With DFT-r2SCAN, we obtain for 1.3×10²¹ cm⁻³ N-doped SiC (polytype 4H, P63mc, C-site dopant fraction 2.78%) (periodic supercell, dopant charge state q = 0, h site next to 4 Si, undoped r2SCAN cell parameters, site point group 3m, SOC not included) (remark: the same calculation in HSE06 missed its lab check; another form is close in energy, and other methods may prefer it) a conductivity effective mass along c (pristine host, rigid-band model, same electron density) of 0.694 m₀ and a Drude effective mass transverse to the c axis of the dopant-free host with the same number of electrons in rigid bands of 0.376 m₀.

Calculations on SnO$_2$:F (P42/mnm, 1.56% of O sites, [F] = 8.6×10²⁰ cm⁻³) (periodic dopants in charge state q = 0, undoped lattice parameters from r2SCAN, w/o SOC) with HSE06 on r2SCAN geometries (remark: this method missed its lab check) yield a conductivity effective mass along c (pristine host, rigid-band model, same electron density) of 0.316 m₀ and a Drude effective mass transverse to the c axis of the dopant-free host with the same number of electrons in rigid bands of 0.389 m₀.

Calculations on InGaZnO$_4$ (space group R3m) doped with 1.4×10²¹ cm⁻³ W on 11.1% of the Ga sites (periodically doped crystal, Ga and Zn segregated by layer, neutral dopants in a C$_s$ configuration, cell held at the pristine r2SCAN size and shape, no spin-orbit interaction) with DFT-r2SCAN (remark: the same calculation in HSE06 missed its lab check; another form is close in energy, and other methods may prefer it) yield a conductivity effective mass along c (pristine host, rigid-band model, same electron density) of 0.519 m₀ and a Drude effective mass transverse to the c axis of the dopant-free host with the same number of electrons in rigid bands of 0.444 m₀.

With DFT-r2SCAN, we obtain for Si3Ge (P-4m2) with Ga on 1.04% of the Si sites (3.8×10²⁰ cm⁻³) (ordered alloy, periodic array of neutral dopants, site beside 2 Si and 2 Ge, at the undoped r2SCAN lattice, site symmetry mm2, no spin-orbit coupling) (remark: the same calculation in HSE06 missed its lab check; another form is close in energy, and other methods may prefer it) a rigid-band optical effective mass of the undoped host along the c axis at the same hole density of 0.322 m₀ and an optical mass m*$_{opt}$ normal to c (undoped host, rigid bands, same hole concentration) of 0.325 m₀.

Calculations on 3.0×10²¹ cm⁻³ P-doped SiC (polytype 4H, P63mc, Si-site dopant fraction 6.25%) (dopants: neutral and periodic, site: quasi-cubic, neighbors: 4 C, lattice: undoped r2SCAN, site symmetry: 3m, SOC: off) with HSE06 on r2SCAN geometries (remark: this method missed its lab check; another form is close in energy, and other methods may prefer it) yield a conductivity effective mass along c (pristine host, rigid-band model, same electron density) of 1.37 m₀ and a Drude effective mass transverse to the c axis of the dopant-free host with the same number of electrons in rigid bands of 0.377 m₀.

Calculations on Al-substituted R3m InGaZnO$_4$ (Zn-site fraction 6.25%, dopant density 7.7×10²⁰ cm⁻³) (crystal with separate Ga and Zn layers, neutral dopants in a periodic supercell, undoped r2SCAN lattice parameters, without SOC) with DFT-r2SCAN (remark: the same calculation in HSE06 missed its lab check) yield a conductivity effective mass along c (pristine host, rigid-band model, same electron density) of 0.395 m₀ and a Drude effective mass transverse to the c axis of the dopant-free host with the same number of electrons in rigid bands of 0.389 m₀.

Calculations on 2H-MoTe$_2$ (P63/mmc) with 12.5% of the Mo atoms replaced by Ta (1.6×10²¹ cm⁻³) (layered bulk, periodic dopants (q = 0), undoped r2SCAN+rVV10 cell, w/o SOC) with HSE06 on r2SCAN+rVV10 geometries (remark: this method missed its lab check) yield a rigid-band optical effective mass of the undoped host along the c axis at the same hole density of 2.51 m₀ and an optical mass m*$_{opt}$ normal to c (undoped host, rigid bands, same hole concentration) of 1.04 m₀.

With LAK on r2SCAN geometries, we obtain for Si3Ge (P-4m2) with P on 0.694% of the Si sites (2.5×10²⁰ cm⁻³) (ordered alloy, periodic array of neutral dopants, site beside 4 Si, at the undoped r2SCAN lattice, site symmetry -42m, no spin-orbit coupling) (remark: the same calculation in HSE06 missed its lab check; another form is close in energy, and other methods may prefer it) a conductivity effective mass along c (pristine host, rigid-band model, same electron density) of 0.359 m₀ and a Drude effective mass transverse to the c axis of the dopant-free host with the same number of electrons in rigid bands of 0.515 m₀.

Calculations on heavily oxygen-doped GaN (P63mc, 2.78% of the nitrogen replaced, 1.2×10²¹ dopant atoms/cm³) (periodic dopants in charge state q = 0, undoped lattice parameters from r2SCAN, w/o SOC) with DFT-r2SCAN (remark: the same calculation in HSE06 missed its lab check) yield a conductivity effective mass along c (pristine host, rigid-band model, same electron density) of 0.429 m₀ and a Drude effective mass transverse to the c axis of the dopant-free host with the same number of electrons in rigid bands of 0.482 m₀.

Calculations on Ge-substituted R3m InGaZnO$_4$ (Zn-site fraction 6.25%, dopant density 7.7×10²⁰ cm⁻³) (crystal with separate Ga and Zn layers, neutral dopants in a periodic supercell, undoped r2SCAN lattice parameters, without SOC) with LAK on r2SCAN geometries (remark: the same calculation in HSE06 missed its lab check) yield a conductivity effective mass along c (pristine host, rigid-band model, same electron density) of 0.604 m₀ and a Drude effective mass transverse to the c axis of the dopant-free host with the same number of electrons in rigid bands of 0.456 m₀.

Calculations on 2H-WS$_2$ (P63/mmc) with 12.5% of the W atoms replaced by Ta (2.3×10²¹ cm⁻³) (layered bulk, periodic dopants (q = 0), undoped r2SCAN+rVV10 cell, w/o SOC) with HSE06 on r2SCAN+rVV10 geometries (remark: this method missed its lab check) yield a rigid-band optical effective mass of the undoped host along the c axis at the same hole density of 1.11 m₀ and an optical mass m*$_{opt}$ normal to c (undoped host, rigid bands, same hole concentration) of 0.677 m₀.

Calculations on Si$_3$Ge:P (host space group P-4m2, [P] = 3.8×10²⁰ cm⁻³, 3.12% of Ge sites) (ordered-alloy model without spin-orbit coupling, periodic arrangement of neutral dopant atoms, undoped bulk r2SCAN cell dimensions) with TASK on r2SCAN geometries (remark: the same calculation in HSE06 missed its lab check) yield a conductivity effective mass along c (pristine host, rigid-band model, same electron density) of 0.345 m₀ and a Drude effective mass transverse to the c axis of the dopant-free host with the same number of electrons in rigid bands of 0.496 m₀.

Calculations on 2H-WSe$_2$ (P63/mmc) with 6.25% of the Se atoms replaced by As (2.0×10²¹ cm⁻³) (layered bulk, periodic dopants (q = 0), undoped r2SCAN+rVV10 cell, w/o SOC) with HSE06 on r2SCAN+rVV10 geometries (remark: this method missed its lab check) yield a rigid-band optical effective mass of the undoped host along the c axis at the same hole density of 1.50 m₀ and an optical mass m*$_{opt}$ normal to c (undoped host, rigid bands, same hole concentration) of 0.687 m₀.

Calculations on 2H-WSe2 (P63/mmc) with Ta on 12.5% of the W sites (2.0×10²¹ cm⁻³) (bulk layered crystal, periodic array of neutral dopants, at the undoped r2SCAN+rVV10 lattice, no spin-orbit coupling) with LAK on r2SCAN+rVV10 geometries (remark: the same calculation in HSE06 missed its lab check) yield a rigid-band optical effective mass of the undoped host along the c axis at the same hole density of 1.44 m₀ and an optical mass m*$_{opt}$ normal to c (undoped host, rigid bands, same hole concentration) of 0.738 m₀.

Calculations on InGaZnO$_4$ (space group R3m) doped with 3.1×10²¹ cm⁻³ Ge on 25% of the In sites (crystal with separate Ga and Zn layers, neutral dopants in a periodic supercell, undoped r2SCAN lattice parameters, without SOC) with DFT-r2SCAN (remark: the same calculation in HSE06 missed its lab check) yield a conductivity effective mass along c (pristine host, rigid-band model, same electron density) of 1.01 m₀ and a Drude effective mass transverse to the c axis of the dopant-free host with the same number of electrons in rigid bands of 0.561 m₀.

With LAK on r2SCAN+rVV10 geometries, we obtain for 2H-MoSe$_2$ (space group P63/mmc) with Ta replacing 3.12% of the Mo atoms (5.0×10²⁰ cm⁻³) (layered bulk, periodic dopants (q = 0), undoped r2SCAN+rVV10 cell, w/o SOC) (remark: the same calculation in HSE06 missed its lab check) a rigid-band optical effective mass of the undoped host along the c axis at the same hole density of 1.34 m₀ and an optical mass m*$_{opt}$ normal to c (undoped host, rigid bands, same hole concentration) of 0.872 m₀.